First-principles data

## Mo2RuCuAl8 [Pmm2], +1% biaxial strain in the (001) plane
PET-OMAD-S (machine-learned potential) results
E_strain: 3.115 meV/atom
mean in-plane stress (negative in compression): 2.794 GPa

## GeSi2O6 [C222], +3% uniaxial strain along [001]
PBEsol results
E_strain: 3.252 meV/atom
uniaxial stress (tension positive): 2.490 GPa

## Fe5Co2 [Fmmm], +2.4% biaxial strain in the (001) plane, other dimensions held
PET-OMat-S (machine-learned potential) results
E_strain: 14.94 meV/atom
mean in-plane stress (negative in compression): 8.530 GPa

## KBSi2O6 [P2_12_12_1], ε_[001] = +1.5%, uniaxial
PET-OMat-S+D3(BJ) (machine-learned potential) results
E_strain: 1.202 meV/atom
uniaxial stress (tension positive): 2.101 GPa

## gray antimony (Sb), [0001], [1-100] shear strain component = +2.25%
PET-OMat-S (machine-learned potential) results
E_strain: 1.198 meV/atom
shear stress component: 0.512 GPa

## InNbC2 (indium niobium carbide) [P6_3mc], +1.2% (11-20) biaxial strain
PET-OMat-S (machine-learned potential) results
E_strain: 2.923 meV/atom
mean in-plane stress (negative in compression): 2.442 GPa

## CdHgSTe [R3m], +3% biaxial strain in the (0001) plane, other dimensions held
Stillinger-Weber (force field) results
E_strain: 19.21 meV/atom
mean in-plane stress (negative in compression): 3.376 GPa

## HfZr2TiO8 (hafnium zirconium titanium oxide) [Cmmm], (001) biaxial strain, ε∥ = -3%, ε⊥ = 0
PBE results
E_strain: 33.15 meV/atom
mean in-plane stress (negative in compression): -14.90 GPa